DFT results

compound  case  theory  remark  result
a-InGaZnO4 with an OH site density of 6.9 sites/nm²  reaction MoO2Cl2 → MoO2Cl* + Cl* at a full inhibitor layer of (dimethylamino)trimethylsilane (bound by SiMe3(NMe2) + H* → SiC3H9* + C2H7N; 3.4 per nm²), less one molecule per cell,, at a gas pressure of 10 Pa, in a 1.16 nm² simulation cell  transition-state theory on ωB97M-V//r²SCAN+rVV10  not checked against measurements; one patch of a glass that a learned potential made; the product can fall back, so it assumes a further step that takes 1 s; the slab has a lower form; with estimated vibrations  log10 of net reaction events per site per second at 250 °C, disregarding competing reactions 4.1; log10 of net reaction events per site per second at 400 °C, disregarding competing reactions 0.7; log10 of net reaction events per site per second at 550 °C, disregarding competing reactions -1.8
amorphous Si3N4 with 4.3 NH2 and 4.3 NH per nm²  reaction N-H* + HfCl4 → N-HfCl3* + HCl at a full inhibitor layer of butyltrihydroxysilane (bound by Si(nBu)(OH)3 + NH2* → SiC4H11O3* + NH3; 3.4 per nm²), 1.16 nm² cell, gas at 10 Pa  transition-state theory on ωB97M-V//r²SCAN+rVV10  not checked against measurements; an unconfirmed saddle; its edge-sharing tetrahedra may be unusually reactive; one patch of a glass that a learned potential made; the separated products may be too high; the slab has a lower form; with estimated vibrations  log10 of net reaction events per site per second at 150 °C, disregarding competing reactions -15.5; log10 of net reaction events per site per second at 250 °C, disregarding competing reactions -11.6; log10 of net reaction events per site per second at 350 °C, disregarding competing reactions -10.0
Si0.5Ge0.5(100), with OH on each dimer's Si and H on its Ge, on alternate sides of the row  reaction OH* + BuSH → SBu* + H2O (BuSH = butanethiol), at a gas pressure of 10 Pa, in a 1.22 nm² simulation cell  transition-state theory on optB88-vdW//r²SCAN+rVV10  r2SCAN+rVV10 missed its lab check on sticking probabilities; one random arrangement of the alloy; with estimated vibrations  log10 of net reaction events per site per second at 150 °C, disregarding competing reactions -9.3; log10 of net reaction events per site per second at 250 °C, disregarding competing reactions -7.8; log10 of net reaction events per site per second at 350 °C, disregarding competing reactions -6.8; log10 of net reaction events per site per second at 450 °C, disregarding competing reactions -6.0
a-Al2O3 with an OH site density of 7.2 sites/nm²  reaction [C6H13S]* + MoO2Cl2 → Cl* + [C6H13S]MoO2Cl at a full inhibitor layer of hexanethiol (bound by HexSH + OH* → C6H13S* + H2O; 4.5 per nm²), at a gas pressure of 10 Pa, in a 1.11 nm² simulation cell  transition-state theory on optB88-vdW//r²SCAN+rVV10  not checked against measurements; from a constrained structure, not a true saddle; one patch of a glass that a learned potential made; the separated products may be too high; the slab has a lower form; with estimated vibrations  log10 of net reaction events per site per second at 250 °C, disregarding competing reactions 0.2; log10 of net reaction events per site per second at 400 °C, disregarding competing reactions 0.1; log10 of net reaction events per site per second at 550 °C, disregarding competing reactions 0.1
a-HfO2 with an OH site density of 6.7 sites/nm²  reaction [C3H7O]* + HfCp(NMe2)3 → NMe2* + [C3H7O]Hf(C5H5)(NMe2)2 (HfCp(NMe2)3 = (cyclopentadienyl)tris(dimethylamido)hafnium) at a full inhibitor layer of isopropanol (bound by iPrOH + OH* → C3H7O* + H2O; 5.0 per nm²), less one molecule per cell,, at a gas pressure of 10 Pa, in a 1.19 nm² simulation cell  transition-state theory on r²SCAN+rVV10  not checked against measurements; from a constrained structure, not a true saddle; one patch of a glass that a learned potential made; the final products' energy is unknown; with estimated vibrations  log10 of net reaction events per site per second at 150 °C, disregarding competing reactions -48.9; log10 of net reaction events per site per second at 250 °C, disregarding competing reactions -40.9; log10 of net reaction events per site per second at 350 °C, disregarding competing reactions -35.5
Si(100)-(2×1), with one H on each dimer atom  reaction Si-H* + Hf(MeCp)2Me(OMe) → Si-Hf(MeCp)2Me* + MeOH (Hf(MeCp)2Me(OMe) = methoxo(methyl)bis(methylcyclopentadienyl)hafnium), 1.18 nm² cell, gas at 10 Pa  transition-state theory on rev-vdW-DF2//r²SCAN+rVV10  this method missed its lab check on sticking probabilities; a lower path may exist; the saddle may be that of another motion; with estimated vibrations  log10 of net reaction events per site per second at 150 °C, disregarding competing reactions -13.8; log10 of net reaction events per site per second at 250 °C, disregarding competing reactions -11.8; log10 of net reaction events per site per second at 350 °C, disregarding competing reactions -10.4; log10 of net reaction events per site per second at 450 °C, disregarding competing reactions -9.4
bare Cu(111)  reaction Ru(EtCp)2 → C14H17Ru* + H* (by C-H scission; Ru(EtCp)2 = bis(ethylcyclopentadienyl)ruthenium) at a full inhibitor layer of acetylacetone (enol) (bound by Hacac → C5H7O2* + ½ H2; 2.7 per nm²), less one molecule per cell,, 1.48 nm² cell, gas at 10 Pa  transition-state theory on rev-vdW-DF2//r²SCAN+rVV10  not checked against measurements; assumes that the H is carried off; the inhibitors move aside, over an unknown barrier; with estimated vibrations  log10 of net reaction events per site per second at 150 °C, disregarding competing reactions -13.6; log10 of net reaction events per site per second at 250 °C, disregarding competing reactions -11.1; log10 of net reaction events per site per second at 350 °C, disregarding competing reactions -9.4
clean (110) surface of tungsten  reaction SiH(NMe2)3 → Si(NMe2)3* + H* (SiH(NMe2)3 = tris(dimethylamino)silane) at a full inhibitor layer of aniline (bound by aniline → C6H6N* + ½ H2; 2.0 per nm²), less one molecule per cell,, at a gas pressure of 10 Pa, in a 1.48 nm² simulation cell  transition-state theory on optB88-vdW//r²SCAN+rVV10  not checked against measurements; from a constrained structure, not a true saddle; with estimated vibrations  log10 of net reaction events per site per second at 150 °C, disregarding competing reactions 4.3; log10 of net reaction events per site per second at 250 °C, disregarding competing reactions 4.3; log10 of net reaction events per site per second at 350 °C, disregarding competing reactions 4.2